{"compound": "TiCo3O6", "space_group": "#146", "method": "PBE", "net spin moment [μB/atom]": 0.30}